| formula | space group | system | theory | remark | result |
|---|---|---|---|---|---|
| alpha-alumina | - | Hf_Al–Ca_Al complex, charge +1, spin 1/2, about C1 symmetry, nucleus: O with 4 Al at 1.87 to 2.18 Å and 1 O at 2.12 Å, with the most spin | HSE06 | - | isotropic ¹⁷O HFCC -60.3 MHz; anisotropic ¹⁷O hyperfine coupling constant b (A∥ = a + 2b) -79.9 MHz; nuclear quadrupole coupling constant of ¹⁷O -8.17 MHz; asymmetry parameter η 0.40; N↑ − N↓ in the atom's Voronoi cell 0.483 electrons; integrated s spin density inside the atomic PAW sphere 0.011 electrons |
| monoclinic ZrO2 | P21/c | Sc on Zr's site, charge 0, spin 1/2, about C1 symmetry, nucleus: O with 2 Zr at 2.17 to 2.26 Å and 1 Sc at 2.20 Å, with the most spin | DD-PBE0 on HSE06 geometries | a lower, rearranged state exists | isotropic ¹⁷O HFCC -40.1 MHz; anisotropic ¹⁷O hyperfine coupling constant b (A∥ = a + 2b) -120 MHz; nuclear quadrupole coupling constant of ¹⁷O -14.3 MHz; N↑ − N↓ in the atom's Voronoi cell 0.817 electrons |